crystal  case  theory  remark  result
(101) face of alpha-cristobalite SiO₂ carrying 4.9 hydroxyls per square nanometre as single silanols  C atom (in C5MoO5; bonded to O and Mo; C-O 1.15 Å, C-Mo 2.04 Å; one of 4 alike) of the adsorbed product of the step Mo(CO)6 → Mo(CO)5* + CO, adsorbed at an areal density of 0.61/nm²  r2SCAN ΔSCF on r2SCAN+rVV10 geometries  not checked against measurements; the product may have lower forms  core-level C 1s binding-energy shift (relative to C bonded to O and Mo in gaseous hexacarbonylmolybdenum) -1.11 eV; initial-state part of the C 1s shift (relative to C bonded to O and Mo in gaseous hexacarbonylmolybdenum) -0.41 eV; final-state (screening) part of the C 1s shift (relative to C bonded to O and Mo in gaseous hexacarbonylmolybdenum) -0.70 eV
amorphous InGaZnO4  In atom (bonded to 5 O; 3.46 Å from the defect) at interstitial H (charge +1; as a hydroxyl; nearest metals Ga at 2.4 Å, Zn at 2.5 Å, In at 2.7 Å, Ga at 2.8 Å and In at 3.1 Å)  HSE06 on r2SCAN geometries  such values missed their lab check, which had only other elements; a learned potential made the glass  ¹¹⁵In nuclear quadrupole coupling constant (C_Q) 302 MHz
bare monoclinic HfO2(-111)  C atom (bonded to 2 H, C and Ga; C-C 1.53 Å, C-Ga 2.00 Å) of intact adsorbed GaEt3, coverage 0.76 per nm²  HSE06 ΔSCF on r2SCAN+rVV10 geometries  its lab check passed, but had no case like this  carbon 1s ionisation energy referred to the adsorbate-free surface's vacuum level after calibration against a single measured line 288.72 eV